Calculated properties

crystal; case; theory; remark; quadrupole coupling C_Q of ⁷¹Ga [MHz]
amorphous InGaZnO_x (In/Ga/Zn molar ratio 2/3/1); Ga atom (bonded to 4 O at 1.82 to 1.89 Å) (the higher in coupling of 2 such), defect-free, melt-quenched sample 7; LAK on r2SCAN geometries; "such values missed their lab check; a learned potential made the glass"; 17.5